Compound & Symmetry & System & Functional & Lowest optical phonon at the zone centre (negative if imaginary) [cm⁻¹] \\
\hline
niobium sulfide NbS$_2$ & - & two-dimensional structure, uniaxially strained in-plane by -1%, normal to a shortest lattice vector & WC & 219.4 \\
C$_{16}$H$_6$F$_4$N$_2$O$_2$ & P2$_1$/c, #14 & pressurized to 2 GPa & r2SCAN+D3(BJ) & 52.77 \\
intermetallic WFe$_2$Ni & P4/mmm, #123 & - & DFT (PBEsol) & 156.9 \\
KHTeO$_3$ & P-1, #2 & - & MACE-MPA-0 (machine-learned potential) & 72.72 \\
SrAlGeH & P3m1, #156 & ε$_{biax}$ = +1% in the (10-10) plane & DFT (r2SCAN) & 117.6 \\
rock-salt YN & Fm-3m & +0.8% biaxial strain in the (110) plane & MACE-MPA-0+D3(BJ) (machine-learned potential) & 195.2 \\
V8CrRe & C2/m & - & DFT (PBEsol) & 149.2 \\
intermetallic TaIr$_3$ & I4/mmm, #139 & - & DFT (PBEsol) & 105.4 \\
Mn$_4$AgC$_2$As & P-6m2, #187 & - & DFT (PBEsol) & 75.54 \\
In7GaAs4P4 & Pm & - & PET-OMat-S (machine-learned potential) & 37.93 \\
intermetallic TiAg$_2$Pt & P4/mmm, #123 & - & PET-OMat-S (machine-learned potential) & 65.40 \\
1T-PtSe$_2$ & - & (0001) biaxial strain, ε$_∥$ = +2.25%, ε$_⊥$ = 0 & rev-vdW-DF2 & 152.1 \\